{"formula": "monoclinic ordered Hf0.25Ti0.75N", "sg": "C2/m", "xc": "DFT (r2SCAN)", "length of lattice vector a [angstrom]": 5.296, "lattice parameter b [angstrom]": 3.059, "lattice constant c [angstrom]": 10.09, "theoretical density [g/cm^3]": 7.803, "average nearest-neighbor distance ⟨dNN⟩ [angstrom]": 2.149, "mean nearest-neighbour (NN) distance of hafnium for a coordination number of 6 [angstrom]": 2.204}